First-principles data

hybrid DFT (HSE06) predicts that perovskite CaRhO3 has a theoretical band gap of 0.48 eV.
r²SCAN+U gives KV4O10 (space group Cmcm) a volume dependence of the magnetic moment, ∂ln m/∂ln V of 0.23 and a bulk modulus of 51.2 GPa.
r²SCAN shifted to the HSE06 gap gives trizinc diborate (space group P-1) a refractive index for 589 nm light polarised at an angle of 40° to the a-axis of 1.65, a refractive index at 589 nm at 43° to the c axis of 1.72 and a refractive index at 589 nm at 52° to the c axis of 1.72.
r²SCAN+rVV10 gives C4H4Mo2N2O6 (space group Pbca) a calculated density of 3.11 g/cm³.
DFT (r2SCAN) gives PdPt6Zn2 (space group C2/m) a modulus of rigidity of 57.0 GPa, a Young's modulus E of 158 GPa, a Poisson's ratio ν of 0.38, a calculated density of 17.5 g/cm³, a bulk modulus of 225 GPa and a universal anisotropy index A^U of 1.1.
DFT (r2SCAN) predicts that YCr4Al8 (space group I4/mmm) has an Y 4d PDOS per atom integrated over occupied states of 2.2, an occupied Y 4d band center relative to the Fermi level of -2.42 eV, a Cr 3d PDOS per atom integrated over occupied states of 5.1, an occupied Cr 3d band center relative to the Fermi level of -2.45 eV, an Al 3p PDOS per atom integrated over occupied states of 2.2 and an occupied Al 3p band center relative to the Fermi level of -3.65 eV.
r²SCAN+rVV10 gives C18H14N4O2S (space group P-1) a hole effective mass at 12° from [110] of 2.4 m_0, a hole effective mass at 15° from [1−10] of 17 m_0 and a valence-band hole effective mass at an angle of 3° to the reciprocal axis c* of 26 m_0.
DFT (r2SCAN) predicts that Hf2Co2In (space group Immm) has a magnetic moment of 0.31 μB/atom.
DFT (r2SCAN) predicts that VPd15Sn4 (space group P4/mmm) has a theoretical band gap of 0.00 eV.
DFT (r2SCAN) predicts that Sc2Co2Si (space group C2/c) has a bulk modulus K of 124 GPa.
DFT (r2SCAN) predicts that La2HfRh4As3 (space group P-4m2) has a nearest-neighbour bond length d(Rh–As) of 2.49 angstrom, a nearest-neighbour bond length d(Hf–Rh) of 2.61 angstrom and a nearest-neighbour bond length d(La–As) of 3.14 angstrom.
r²SCAN+rVV10 predicts that C4H7N3O2S (space group P2/c) has a V_zz at the S nucleus of 21.5 ×10²¹ V/m², a S-site field-gradient asymmetry parameter of 0.56, an absolute value of eQV_zz/h at the sulfur nucleus of 36.1 MHz and a highest nuclear quadrupole resonance frequency of sulfur of 19.0 MHz.